Compound  Symmetry  Case  Method  Remark  Result
tetragonal Ba2AlO4  I4/mmm  -  SCAN+rVV10  -  volume 14.4 Å^3/atom
tetragonal TiNi2Al5  I4/mmm  -  PET-OMat-S (machine-learned potential)  without LO-TO splitting  highest-frequency Γ mode without LO–TO splitting 359 cm-1
monoclinic LiAgPb2S3  Cm  -  rMS-RPBEl  -  electron band mass 0.26 mₑ
Pd2In3  P-3m1  +2.4% biaxial strain in the (0001) plane  DFT-r2SCAN  -  strain perpendicular to the (0001) plane -1.566 %
Ti3NbSi2  Cmmm  -  DFT (LDA)  -  calculated band gap E_g 0.00 eV
TbPtBi  F-43m  -  LDA (VWN)  -  net magnetization 1.98 μB per atom
trigonal Sc6O  P-31m  (0001)-plane biaxial strain: -1.2%  DFT-r2SCAN  -  DOS within ~0.2 eV of E_F 1.436 states/eV per atom; strain energy 3.276 meV atom⁻¹; average in-plane normal stress (+ tensile, − compressive) -2.014 GPa
tetragonal ordered Sn0.5Si0.5O2  P4122  -  DFT-HSE06  -  formation energy -2.09 eV per atom